Simulation summary

With vdW-DF2, we obtain for hexagonal MoCo5 (No. 189) a computed electronic band gap of 0.00 eV.